Calculated properties

Formula & Symmetry & Case & Functional & Remark & Result \\
\hline
an extra Ag atom in amorphous La2Si2O7 & - & charge -1, Fermi level at mid-gap, mean over cells' lowest sites & DFT-r2SCAN & not checked against measurements; a learned potential made the glass & heat of solution relative to bulk Ag 3.09 eV; solution energy relative to an isolated Ag atom 0.22 eV \\
TaC & Fm$\bar{3}$m & K dopant on a Ta site, rich limits from the elemental reference phases or the onset of spontaneous vacancy formation, neglecting secondary compound phases & RPBE on r2SCAN geometries & not checked against measurements & heat of solution of bulk potassium at the Ta-rich limit 5.96 eV; heat of solution of bulk potassium at the C-rich limit 5.55 eV \\
ZrC & Fm-3m & Pd on Zr's site, rich limits set by the pure elements or spontaneous vacancies, ignoring other compounds & RPBE on r2SCAN geometries & not checked against measurements & heat of solution of bulk palladium at the Zr-rich limit 4.26 eV; heat of solution of bulk palladium at the C-rich limit 3.39 eV \\
AlTi$_{2}$N & P6$_{3}$/mmc & Sn dopant on an Al site & RPBE on r2SCAN geometries & not checked against measurements & defect formation energy of dissolved Sn, chemical potentials fixed by bulk Sn and bulk Al 0.13 eV \\